First-principles data

1. RaSrBr4 [R-3m], +2% equibiaxial strain in (0001): PBEsol low-frequency dielectric constant 9
2. CdZn4S4Te [R3m]: PBEsol lowest q = 0 optical phonon frequency ν_opt (minus sign if imaginary) 33.23 cm-1
3. HfPt [Pmma]: HSE06 calculated energy band gap 0.0 eV
4. ordered Al0.25In0.25Ga0.5OF [Amm2]: PBEsol electron effective mass m* 0.31 mₑ
5. Sr2RuGa [R3m]: GAM density of states N(E) averaged over approximately E_F ± 0.2 eV 0.882 states/eV per atom
6. Ti2ZrZn [P4mm]: HSE06 (remark: doubtful: it includes the strain energy of another functional's geometry) ΔE_f -0.1 eV per atom
7. ordered Cs0.5Rb0.5LiHgS2 [Cmm2]: vdW-DF3-opt2 ΔE_f -1.0 eV per atom
8. Ta4Nb3 [R-3m]: PET-OMAD-S (machine-learned potential) Hill shear modulus 20.16 GPa, Young's modulus (Voigt–Reuss–Hill average) 58.06 GPa, C11 188.0 GPa, C12 149.0 GPa, C13 147.7 GPa, C33 188.8 GPa